Calculations on MnRuSn<sub>4</sub> (No. 97) with DFT (r2SCAN) (remark: the magnetic order is undecided) yield a magnetic moment per atom of 0.00 μB per atom.
Calculations on zeta-Cu<sub>10</sub>Sn<sub>3</sub> (No. 176) with DFT (r2SCAN) yield a magnetic moment per atom of 0.00 μB per atom.
With DFT (r2SCAN), we obtain for TaGa3 (I4/mmm) a magnetic moment per atom of 0.00 μB per atom.
Calculations on LaNbSi (No. 129) with DFT (r2SCAN) yield a magnetic moment per atom of 0.00 μB per atom.
With DFT (r2SCAN), we obtain for scandium(II) oxide (No. 59) a magnetic moment per atom of 0.00 μB per atom.
With DFT (r2SCAN), we obtain for C6H8N4 (P21/c) a magnetic moment per atom of 0.00 μB per atom.
Calculations on La<sub>3</sub>Ni<sub>3</sub>Al (No. 63) with r2SCAN+rVV10 yield a magnetic moment per atom of 0.00 μB per atom.
With DFT (r2SCAN), we obtain for Pt<sub>15</sub>AlSn<sub>4</sub> (No. 123) a magnetic moment per atom of 0.00 μB per atom.